DFT results

gaseous Cu(acac)(CNMe), name: (acetylacetonato)(methyl isocyanide)copper
functional: PBE0-D3(BJ)//ωB97X-D3(BJ)
remark: not checked against measurements; the double hybrid and the other functionals disagree
ionization energy without geometry relaxation: 7.15 eV
AIE: 6.75 eV

adsorbate-free amorphous HfO$_2$, etch step F2(g) → 2 F (together on 1 Hf) (F2 breaking its F-F bond), surface unit cell of 1.19 nm²
functional: HSE06-D3(BJ)//r²SCAN+rVV10
remark: not checked against measurements; one patch of a glass that a learned potential made
energy change from the separated reactants to the product: -3.70 eV

amorphous InGaZnO4, O atom (bonded to 1 In, 1 Ga and 2 Zn; to 1 In, 1 Ga and 1 Zn without the defect; 2.59 Å from the defect) at an O vacancy holding two H (charge 0; as two H on metals; the missing O was bonded to 2 Ga and 1 Zn; nearest metals Ga at 1.9 Å, Zn at 2.1 Å, Ga at 2.5 Å, Ga at 3.1 Å and Zn at 3.4 Å)
functional: r2SCAN meta-GGA
remark: such values missed their lab check; a learned potential made the glass
C_Q(¹⁷O): 3.80 MHz
asymmetry η$_Q$ of the quadrupole coupling tensor: 0.10

alpha-quartz SiO$_2$ in P3$_2$21, Si-site vanadium, charge -1, spin 1, about C2 symmetry, nucleus: Si with 4 O at 1.58 to 1.63 Å, 3.16 Å from the atom with the most spin, mean of 2 alike, the lower in isotropic coupling's size of 2 such
functional: r²SCAN on HSE06 geometries
spin density integrated over the atom's Voronoi cell: 0.005 electrons

a-InGaZnO (In:Ga:Zn = 1:4:1), O atom (bonded to 1 In, 2 Ga and 1 Zn at 1.97 to 2.07 Å), quenched structure 1, no defects
functional: r²SCAN with semicore states
remark: such values missed their lab check; a learned potential made the glass
C_Q(¹⁷O): 2.79 MHz

Re(0001) at a terrace loading of 3.8 Cl/nm², etch step *ReCl + *Cl → ReCl2(g) (the Re is an adatom, and takes Cl from the terrace), surface unit cell of 1.05 nm²
functional: r²SCAN+rVV10
remark: not checked against measurements; a higher saddle may lie on the way
ΔE‡: 0.66 eV
E$_a$,rev (from the adsorbed products): 0.60 eV

4H-SiC(0001) surface with each topmost Si atom terminated by one H atom, etch step (*C)3SiH + H2O(g) → (*C)3Si(OH) + H2(g) (H2O replacing H), 0.98 nm² supercell
functional: transition-state theory on HSE06-D3(BJ)//r²SCAN+rVV10 with a CCSD(T) cluster correction
remark: r2SCAN+rVV10 missed its lab check on barriers; on the hexagonally stacked one of this polytype's two terraces
log10 of the reaction rate per free site in s⁻¹ from the gas phase at 1 Torr and 25 °C: -26.0
log10 of the reaction rate per free site in s⁻¹ from the gas phase at 1 Torr and 250 °C: -13.9
log10 of the reaction rate per free site in s⁻¹ from the gas phase at 1 Torr and 600 °C: -7.4
decadic logarithm of the barrier-crossing rate constant in s⁻¹ from the adsorbed state at 25 °C: -20.0

AlIn$_3$As$_4$ in P$\bar{4}$3m, point defect Si$_\text{Al}$, atomically ordered alloy
functional: r²SCAN+rVV10 with HSE06 band edges + a hydrogenic model with r²SCAN's band mass
remark: spin-orbit coupling matters here, and is left out; this method missed its lab check
(1+/0) thermodynamic transition level above the valence band edge: 1.03 eV
(1+/0) thermodynamic transition level below the conduction band edge: 0.00 eV

clean Si(001)-(2×1) surface, reaction PH3(g) → PH2* + H* (dissociative adsorption; PH2 goes to the Si atom and H to the Ga atom) at the two atoms of one dimer (bare Si and bare Ga), surface cell area 2.36 nm²
functional: rev-vdW-DF2//r²SCAN+rVV10
remark: r2SCAN+rVV10 missed its lab check on barriers
transition-state energy relative to the separated reactants: 0.03 eV
activation energy for the back reaction: 1.32 eV

gaseous AlCl3(OH2), name: aquatrichloroaluminium
functional: ωB97X-D3(BJ)
largest Cl–Al–O bond angle: 105 °

a stack of MoS2, WS2 and WS2 (bottom to top) in AbA CaC AbA stacking, sites lettered from the bottom, anions in capitals, strained to a common lattice
functional: r²SCAN+rVV10
remark: not checked against measurements
electron transfer into layer 2 from the underlying layer 1: -2.73 ×10¹² cm⁻²
electron transfer into layer 3 from the underlying layer 2: 1.72 ×10¹² cm⁻²

a Ge dangling bond (backed by three Ge) near the interface of SiO2 on Ge(001), 0.7 Å into the Ge from interface 1, total charge +1, reaction: Ge-H + H in a bond of the channel → bare Ge + H2
functional: HSE06 + transition-state theory with a kT/h prefactor
remark: one path at one site in one model; not checked against measurements
log10 of the ZPE-corrected forward rate constant in s⁻¹ at 125 °C: 2.7
log10 of the ZPE-corrected forward rate constant in s⁻¹ at 400 °C: 7.1
log10 of the ZPE-corrected reverse rate constant in s⁻¹ at 125 °C: 4.2
log10 of the ZPE-corrected reverse rate constant in s⁻¹ at 400 °C: 8.0

NbN in P-6m2, Cu on N's site, rich limits set by the pure elements or spontaneous vacancies, ignoring other compounds
functional: PBEsol on r²SCAN geometries
remark: not checked against measurements
defect formation energy of dissolved Cu, Nb-rich chemical potentials, bulk Cu reference: 5.50 eV
defect formation energy of dissolved Cu, N-rich chemical potentials, bulk Cu reference: 8.16 eV

reaction Ni(CH2CHCH2)(Cp)* → Ni(cyclo[CCHCHCHCH])(CH2CHCH2)* + H* on Al/Ni-terminated NiAl(110) precovered with 0.6 Ni(Cp) per nm², 1.64 nm² surface supercell
functional: r²SCAN+rVV10//rev-vdW-DF2
remark: the same calculation in rev-vdW-DF2 missed its lab check on clean surfaces' barriers; DFT didn't follow the whole path; the clean surface's cell may differ in width
E$_{TS}$(covered) − E$_{TS}$(clean), both relative to the gas phase: 0.00 eV

AlRu in Pm$\bar{3}$m, tensile axis ∥ [100], all other σ$_{ij}$ = 0
functional: r2SCAN meta-GGA
volume change at 15% tensile strain: 6.0 %
volume change at 16.4% tensile strain: 6.5 %
volume change at 17.5% tensile strain: 6.6 %
volume change at 18.1% tensile strain: 6.7 %
volume change at 18.8% tensile strain: 6.6 %
volume change at 20% tensile strain: 6.6 %

OH-terminated β-Ga$_2$O$_3$(010) with 5.8 terminal and 5.8 bridging hydroxyls per nm², C atom (in C2H5S; bonded to 2 H, C and S) of the adsorbed product of the step OH* + EtSH → SEt* + H2O, adsorbate coverage of 0.73 per nm²
functional: PBEsol ΔSCF on r²SCAN+rVV10 geometries
remark: its lab check passed, but had no case like this; the product may have lower forms
E$_B$(C 1s) (adsorbate-free surface E$_{vac}$ = 0, calibrated to one experimental line): 290.15 eV

cleavage of the Si–O bond by aqueous F⁻ in the Si(OH)F$_2$-OSiH$_3$ cluster model of SiO$_2$, 1 M etchant, 3 more waters treated explicitly, associative channel
functional: ωB97M-V/SMD//B3LYP-D4
remark: this method missed its lab check
gas-phase electronic component of the free-energy barrier at 25 °C: 55.2 kJ/mol
solvation part of ΔG$_{act}$ (continuum model, T = 25 °C): 5.4 kJ/mol
zero-point correction to the Gibbs free energy barrier at 25 °C: -4.4 kJ/mol
thermal enthalpy part of the Gibbs energy barrier at 25 °C: -8.0 kJ/mol
ΔG‡ − ΔH‡ at 25 °C (entropic term, −TΔS‡): 21.0 kJ/mol

Ag in Fm-3m, free-standing 0.47 nm thick (111) film, 2 atomic layers
functional: r2SCAN meta-GGA
relaxed interlayer distance between layers 1 and 2 from the top: 2.399 Å

In at the Σ9 (114)[1-10] symmetric tilt grain boundary in bcc Mo, one solute atom per 0.84 nm²
functional: r2SCAN meta-GGA
remark: this method missed its lab check
E$_{seg}$,min (from a bulk Mo substitutional site, negative if bound): -1.45 eV

gaseous CoOI, name: iodooxocobalt
functional: ωB97M-V without VV10//ωB97X-D3(BJ)
remark: not checked against measurements
static isotropic electronic polarizability α$_{iso}$: 10.6 Å³

fragmentation of surface-bound SiClOH into surface-bound OH and SiCl on the silicon-terminated (10$\bar{1}$1) face of MoSi$_2$ in its hexagonal form
functional: optB88-vdW//rev-vdW-DF2
remark: not checked against measurements
reaction energy for separately adsorbed reactants and products: -0.23 eV

gas-phase silylation reaction Nb(CH$_3$O)$_5$ + Si$_2$H$_6$ → Nb(CH$_3$O)$_4$(SiH$_3$) + SiH$_3$OCH$_3$
functional: r²SCAN-D4//ωB97X-D3(BJ)
remark: not checked against measurements
298 K activation enthalpy for the singlet channel measured from the separated-reactant asymptote: 74.2 kJ/mol

CH$_3$N(ads) → CH$_2$N(ads) + H(ads) on Si-terminated CoSi$_2$(111)
functional: RPBE//rev-vdW-DF2
reaction barrier measured from the adsorbed reactant: 0.79 eV

aq. reaction producing SiH$_3$F + H$_2$ from HF + SiH$_4$, un-ionized molecules at 1 M in pure water, without explicit solvation
functional: DLPNO-CCSD(T)/CBS//B3LYP-D4 plus ωB97M-V/SMD solvation
remark: checked against only a few measurements; the continuum hydrates HF too weakly
Gibbs free energy of reaction at 25 °C: -87.3 kJ/mol